Computed values

## bare MgO(100), surface Mg atom (bonded to 5 O, and to Cl of the adsorbate; 0.1 Å above the adsorbate-free surface's top heavy atom; one of 4 alike) beside intact adsorbed SiCl4, coverage 0.71 per nm²
PBEsol ΔSCF on r2SCAN+rVV10 geometries results
remark: its lab check passed, but had no case like this; a bond of the surface opens
Mg 2p3/2 relative binding energy (substrate line set to zero): 0.85 eV